First-principles data

1. alpha-gallium nitride, defect pair of a Zn atom occupying a Ga lattice site and a S atom occupying a N lattice site, charge 0, Cs symmetry, local vibrational mode: the 2nd highest of 3, in a phonon gap: HSE06 at r2SCAN's lattice (remark: its lab check passed, but had no case like this) harmonic wavenumber 412 cm-1
2. hydroxylated (-111) surface of monoclinic HfO2 with 2.3 terminal OH/nm² and 2.3 bridging OH/nm², band of the Si-O stretch of O bonded to Hf and Si (one mode per cell) at the reacting site after the step O-H* + Si2Cl6 → O-Si(SiCl3)Cl2* + HCl (SiCl3 = trichlorosilyl), cell area 1.3 nm²: rev-vdW-DF2 (remark: such values missed their lab check in r2SCAN+rVV10; the product may have lower forms) harmonic wavenumber 850 cm-1
3. Sc-Mo co-doped m-Hf0.5Zr0.5O2 (P21/c), 12.5 cat% Sc and 6.25 cat% Mo, fully relaxed, single Hf13Zr13Sc4Mo2O64 SQS: r²SCAN mean static permittivity (at fixed strain) 20.4, lowest principal static permittivity (at fixed strain) 16.3, middle principal static permittivity (at fixed strain) 21.3, highest principal static permittivity (at fixed strain) 23.7
4. reaction Ru(CH2CHCHCH2)(PhEt)* → Ru(PhEt)* + CH2CHCHCH2* on Ru(10-15) precovered with 5.9 NH per nm², 1.69 nm² cell, PhEt: ethylbenzene: harmonic transition-state theory on RPBE//rev-vdW-DF2 (remark: the layer rearranges into a higher form than its reference, and a lower one may exist; the search may have missed a lower arrangement of the layer; may be too fast, as any rise to the separated fragments isn't counted) log10 of the reaction probability per collision from the gas (300 °C, if the layer doesn't block it) -11.1
5. α-cristobalite SiO2(101) with 4.9 single silanols per nm², band of the skeletal bend at CH bonded to two C and Hf (mixed with the bend of CH bonded to two C and Hf; skeletal bend at Hf bonded to five C and three O; the higher in wavenumber of 2 such; 2 modes per cell) at the reacting site after the step O-Hf(C5H5)(NMe2)(OH)* + H2O → O-Hf(C5H5)(OH)2* + HNMe2 (earlier: HfCp(NMe2)3 binds at O-H and loses NMe2 as HNMe2, then H2O replaces the grafted group's NMe2 with OH, releasing HNMe2), 1.6 nm² cell: rev-vdW-DF2 (remark: not checked against measurements; the product may have lower forms) infrared intensity (per cell, field normal to the surface) 0.1 km/mol
6. a Si dangling bond (backed by two N and one O) near the interface of Si2N2O on Si(001), 3.4 Å into the amorphous Si2N2O from interface 2, total charge 0, reaction: Si• + H2 → Si-H + H: HISS (remark: one path at one site in one model; an end point may not be fully relaxed; not checked against measurements) reaction energy from separated reactants to separated products 0.72 eV
7. TS3 of the acid hydrolysis of the Si-N bond in Si(NH2)3-NH2 (a silicon nitride cluster model) with H3O⁺ in water, 4 further explicit waters, etchant at 1 mol/L, associative path; at this point: 2 H transfers: ωB97M-V/SMD//B3LYP-D4 Si-N Wiberg bond order (bond to the leaving group) 0.82, intrinsic atomic orbital charge on the central Si 1.73 e, intrinsic atomic orbital charge on the leaving N -1.04 e
8. monoclinic ordered In0.125Al0.875N [Cm, monoclinic], Nb atom occupying an Al lattice site, ordered alloy, Wyckoff position 4b, coordinated by 4 N at an average distance of 1.90 Å: DD-RSH-CAM (remark: less sure for a partly filled d or f shell) transition level above valence band (+2/+1) 3.00 eV, transition level below conduction band (+2/+1) 2.22 eV, transition level above valence band (+1/0) 3.86 eV, transition level below conduction band (+1/0) 1.36 eV
9. tetragonal iridium oxide [P4_2/mnm, tetragonal], interstitial Mn diffusion: r²SCAN Bader charge of Mn (at the transition state) 1.51 e, magnetic moment of Mn (at the transition state) 3.62 μB, relaxation volume (at the transition state) 11.5 Å³, shortest Mn-O distance (at the transition state) 1.87 Å, shortest Mn-Ir distance (at the transition state) 2.41 Å
10. c-boron nitride, defect pair of H at an interstitial site and a Si atom occupying a B lattice site, charge +1, spin 1/2, about C3v symmetry, nucleus: N with 4 B at 1.53 to 1.57 Å, 3.13 Å from the atom with the most spin, mean of 3 alike: HSE (remark: this charge is never the stable one) principal ¹⁴N hyperfine value (smallest in size) 5.27 MHz, principal ¹⁴N hyperfine value (middle in size) 5.28 MHz, principal ¹⁴N hyperfine value (largest in size) 7.10 MHz, core-polarization part of the isotropic ¹⁴N hyperfine coupling -0.39 MHz
11. In-Ga-Zn oxide (amorphous, 1:1:4 metal atomic ratio), O atom (bonded to 4 Zn; 2.49 Å from the defect) at an O vacancy with one H 2.1 Å away (charge -1; as H on metal; the missing O was bonded to 1 Ga and 2 Zn; the metals nearest to the vacant site are Ga at 1.5 Å, Zn at 1.6 Å, Zn at 1.9 Å, Ga at 3.3 Å and Zn at 3.4 Å): r²SCAN (remark: such values missed their lab check; a learned potential made the glass; it may ionize in a larger cell; metals trap two of the electrons, and in HSE06 such forms are almost never as stable as charge +1; the sign means little, as η is near 1) quadrupole coupling C_Q of ¹⁷O -2.12 MHz, field-gradient asymmetry η 0.94
12. an N vacancy near the interface of Si3N4 on Si(001), 2.1 Å into the amorphous Si3N4 from interface 1: HISS (remark: one site in one model; shallow levels aren't counted; a lower state of another sort isn't counted) stable charge with the Fermi level at the VBM of Si 1 e, stable charge with the Fermi level at the CBM of Si 0.00 e
13. In-Ga-Zn oxide (amorphous, 4:1:1 metal atomic ratio), In atom (bonded to 6 O at 2.06 to 2.48 Å), sample 6, generated by quenching, no defect introduced: LAK on r2SCAN geometries (remark: such values missed their lab check, which had only other elements; a learned potential made the glass; the sign means little, as η is near 1) quadrupole coupling C_Q of ¹¹⁵In -210 MHz
14. P63mc phase of ZnO incorporating 2.6×10²¹ Bi atoms per cm³ in place of 6.25% of its Zn atoms, non-SOC calculation, ordered array of neutral impurities, host at its undoped r2SCAN lattice constants: r²SCAN (remark: not checked against measurements) Fermi level above the conduction band edge (undoped host with as many electrons in jellium) 1.785 eV
15. the gas-phase dissociative ionization e⁻ + CoCp(py) → CoCp + pyridine⁺ + 2 e⁻, py: pyridine: r2SCAN-D4//ωB97X-D3(BJ) (remark: not checked against measurements) thermochemical threshold energy at 0 K 10.64 eV
16. amorphous HfO2 film on amorphous Al2O3, Hf atom (bonded to 6 O at 2.07 to 2.26 Å and 1 Al at 3.10 Å; 2.1 Å from the defect's centre; 1.4 Å into the amorphous HfO2 from the interface) at an O vacancy (charge 0; 0.1 Å into the amorphous Al2O3 from the interface) in a stack: PBEsol ΔSCF on HSE06 geometries (remark: atoms' shifts narrowly missed their lab check; one small model of the interface; a lower structure may be missing; the frozen core made Hf's shifts 21% too large in test molecules) core-level Hf 4f binding-energy shift (relative to the same atom without the defect) -0.31 eV, initial-state part of the Hf 4f shift (relative to the same atom without the defect) 0.05 eV, final-state (screening) part of the Hf 4f shift (relative to the same atom without the defect) -0.36 eV